According to PBEsol, Nb2WCN2 (P3m1) has a density of states within about 0.2 eV of the Fermi level of 0.195 states/eV per atom, a shear modulus (Hill average) of 235.0 GPa, a Young's modulus (Hill average) of 577.1 GPa, an elastic constant C11 of 625.8 GPa, an elastic constant C12 of 237.9 GPa and an elastic constant C13 of 159.7 GPa.